DFT results

- ordered Hf0.5Zr0.5O2 in Pc, defect pair of an Al atom occupying a Hf lattice site and an Al atom occupying a Hf lattice site, ordered alloy: r2SCAN meta-GGA binding energy (Al_Hf[-] + Al_Hf[-] ⇌ (Al_Hf-Al_Hf)[2-], energy cost of separating the pair) 0.15 eV
- Ag2ZnGeSe4 in I-4, Ag on Zn's site, in the growth that favours it most: r2SCAN with HSE06 band edges (remark: further charges may be stable) formation energy (charge -1, Fermi level at VBM) 0.92 eV
- Ca2V2O7 in C2/m, Li on Ca's site, in the growth that favours it most: r2SCAN with HSE06 band edges defect formation energy E^f for a mid-gap Fermi level 1.04 eV
- Bi2O2(C4O4) in C2/m: r2SCAN+rVV10 E_vac − E_CBM (monolayer) 1.96 eV, monolayer thickness between outermost atomic centers 2.75 Å, layer-to-layer distance in the crystal 4.79 Å, closest interlayer contact distance 2.90 Å